r²SCAN predicts that MoRhPt₂ (space group Pmm2, no. 25) has a L* value of 87, a CIELAB a* of -1, a CIE b* of -2 and a C* of 2.